| crystal | system | functional | remark | in-plane IR intensity per cell (x + y) [km/mol] |
|---|---|---|---|---|
| otherwise H-covered Si(001)-2×1 | band of the rock of CH3 bonded to Ge (2 modes per cell) at the reacting site after the step SiH3CH3(g) → SiH3* + CH3* (at the two atoms of one dimer (bare Ge and bare Ge)), 2.4 nm² cell | DFT-PBEsol | not checked against measurements; the product may have lower forms; rough, from few k-points | 360 |